Computed values

1. F₄La₂S₂Sr (I4/mmm), -1% equibiaxial strain in (001): DFT-HSE06 theoretical lowest direct band-gap energy E_dir 2.644 eV, strain energy per atom 1.779 meV per atom, mean in-plane normal stress in the tension-positive convention -1.596 GPa
2. BeGePAs (I212121): DFT-HSE06 calculated density 4.205 g/cc, average nearest-neighbor distance ⟨dNN⟩ 2.237 Å, unit-cell edge length a 5.277 Å, unit cell dimension b 5.289 Å, lattice constant c 10.61 Å, mean bond length at the Ge site for 4-fold coordination 2.378 Å
3. Al₅AsBi₂P₂ (C2): DFT-r2SCAN theoretical lowest direct band-gap energy E_dir 1.521 eV
4. GeMgS₂ (R3̄m): TASK (remark: doubtful) average electron effective mass 0.37 m_0